First-principles data

| Formula | System | Method | Remark | Isotropic ⁹¹Zr HFCC [MHz] |
|---|---|---|---|---|
| monoclinic ZrO2 | N–Al complex (N_O–Al_Zr), charge +3, spin 1/2, on the O site with 3 Zr at a mean 2.09 Å, about C1 symmetry, nucleus: Zr with 6 O at 2.01 to 2.28 Å and 1 N at 2.86 Å, 2.86 Å from the atom with the most spin | DD-PBE0 on HSE06 geometries | the isotropic part is numerically unsure by about 3 MHz; the isotropic part lacks core polarization | 4.27 |